Calculated properties

We ran HSE06 on a (0 1 0) slab of In₄Bi (C2/m) (d_slab = 9.4 Å) (remark: doubtful: it includes the strain energy of another functional's geometry) and found that its surface formation energy is 0.34 J m⁻².
When a (101̄0) slab of Ni₂AgIn (P3̄m1) (d_slab = 10.2 Å) is calculated with r²SCAN+rVV10 (remark: doubtful: it includes the strain energy of another functional's geometry), the surface formation energy is 1.59 J m⁻².